First-principles data

- Zr2PdPtSi4 (Pm), 1 + 1 superlattice: PBEsol average distance from Pt to its 7 nearest neighbors 2.567 angstrom, average distance from Pd to its 7 nearest neighbors 2.562 angstrom